DFT results

When AlB2PAs2 (Imm2) (at a pressure of 15 GPa) is calculated with r2SCAN meta-GGA, the volume is 14.2 Å³/atom.

When InAlPSb (Pmm2) is calculated with PET-OMAD-S (machine-learned potential), the ΔHf is -0.20 eV/atom.

We ran SevenNet-0 (machine-learned potential) on Ca2AlF8 (C2/m) (applied [100]–[010] shear of +1.5%) and found that its min. optical phonon freq. at Γ (imag. as negative) is 71.76 cm-1.

When TaNb2N5 (Cmc2_1) is calculated with HSE06 hybrid DFT, the calculated minimum direct energy gap is 2.009 eV.

We ran HSE06 hybrid DFT on Sr2ZnO2ClBr (I4mm) (remark: doubtful: it includes the strain energy of another functional's geometry) and found that its ΔHf is -2.32 eV/atom.

We ran rVV10 on CdAu2F8 (C2/m) (remark: without LO-TO splitting) and found that its ω_max(Γ) is 558 cm-1.

We ran HSE12 on Hg5SSeTe3 (R3m) (+2% uniaxial strain along [0001]) and found that its calculated VBM–CBM gap is 0.00 eV.

When NiF3 (Pm-3m) is calculated with r2SCAN meta-GGA, the calculated density is 3.802 g/cm3, the nearest-neighbor distance averaged over all atoms is 1.848 Å, the a-axis length is 3.697 Å and the ⟨d⟩ from the Ni site to its 6 NNs is 1.848 Å.

When TaIrTiAl (F-43m) is calculated with LDA (VWN) (remark: not the ground state), the net magnetic moment μ is 0.45 Bohr magnetons per atom.

We ran r2SCAN meta-GGA on Mo3WO12 (Cm) (-1.2% biaxial strain in the (001) plane) and found that its E_strained − E_unstrained is 2.189 meV per atom and its average of the two in-plane principal stresses (tension taken as positive) is -2.200 GPa.

We ran GGA-PBEsol on In2Ga2AsSbP2 (Pm) and found that its longitudinal wave velocity of the polycrystalline aggregate is 4.517 km/s, its S-wave velocity of the polycrystalline material is 2.505 km/s and its Debye temperature from elastic wave velocities is 282.8 K.

When chalcopyrite InGaP2 (I-42d) is calculated with DD-RSH-CAM, the calculated VBM–CBM gap is 1.88 eV. Measurements on InGaP2 (phase not stated) find a band gap of 1.8 eV.

We ran r2SCAN+D4 on Fr2Na2TeSe (Imma) and found that its CBM effective mass is 0.22 m_0.

When HfZrTiTe3S3 (P1) is calculated with rVV10, the volume is 26.7 Å³/atom.

We ran GGA-PBEsol on W3N2 (R-3c) and found that its ΔHf is -0.17 eV/atom.

When NaBaAgSnS4 (I-4) is calculated with GGA-PBEsol, the bulk modulus K is 40 GPa.

When Ba2TiMnSe6 (P-3m1) is calculated with HSE06 hybrid DFT (remark: not the ground state), the calculated VBM–CBM gap is 0.00 eV.

We ran r2SCAN meta-GGA on Hf2CrMn3 (R-3m) (uniaxial ε_[1-100] = +1.5%, ε⊥ = 0) (remark: doubtful) and found that its net magnetic moment μ is 0.60 Bohr magnetons per atom.

When ZrTaNb (P3m1) is calculated with PET-OMat-S (machine-learned potential), the volume is 19.7 Å³/atom.

When FeB-type MnB (ε_biax = +2% in the (100) plane) is calculated with PET-OMat-S (machine-learned potential), the E_strained − E_unstrained is 11.23 meV per atom and the average of the two in-plane principal stresses (tension taken as positive) is 10.71 GPa.

We ran DD-RSH-CAM on Cs2KTlCl6 (Fm-3m) and found that its calculated VBM–CBM gap is 5.69 eV.

When CaFeCoP2 (I-4m2) is calculated with rMS-RPBEl (remark: doubtful: it relaxed to a cell whose proportions differ from the given one's by over 8%), the volume is 15.1 Å³/atom.

When TaZr3C2N2 (P-6m2) (fixed TaNb3C2N2 cell) is calculated with LDA (VWN), the density of states N(E) averaged over approximately EF ± 0.2 eV is 0.349 states/eV per atom.

When AuInSTe (Cc) is calculated with r2SCAN meta-GGA (remark: without LO-TO splitting), the ω_max(Γ) is 360 cm-1.

We ran GGA-PBEsol on MgTiRhTl (F-43m) (remark: without LO-TO splitting) and found that its ω_max(Γ) is 298 cm-1.

We ran EAM (force field) on TaWMo4 (Cmmm) (-3% biaxial strain in the (010) plane) (remark: without LO-TO splitting) and found that its ω_max(Γ) is 280 cm-1.

We ran MACE-MPA-0 (machine-learned potential) on Cs3RbAu2As2 (Pm) (remark: doubtful: it relaxed to a cell whose proportions differ from the given one's by over 8%) and found that its Voigt–Reuss–Hill shear modulus is 4.49 GPa, its Hill-averaged Young's modulus is 12.24 GPa, its Poisson's ratio νH in the Hill approximation is 0.364, its longitudinal wave velocity of the polycrystalline aggregate is 1.934 km/s, its S-wave velocity of the polycrystalline material is 0.895 km/s and its Debye temperature from elastic wave velocities is 89.22 K.

When B2 TiCo (ε_biax = +3% in the (110) plane) is calculated with DFT-LDA, the net magnetic moment μ is 0.00 Bohr magnetons per atom.

We ran N12 on K4Cu4SeS3 (Imm2) (+2.4% biaxial strain in the (010) plane) and found that its calculated minimum direct energy gap is 0.587 eV.

When YAuOS (Cmme) is calculated with GGA-PBEsol, the volume is 17.1 Å³/atom.

When Mg2CdZn2Se5 (I-4m2) is calculated with r2SCAN+rVV10 (remark: doubtful: it includes the strain energy of another functional's geometry), the ΔHf is -1.04 eV/atom.

When Sc2Si4O11 (P-1) is calculated with rVV10 (remark: doubtful), the harmonic average of the effective mass of holes over crystal directions is 5.941 m_0.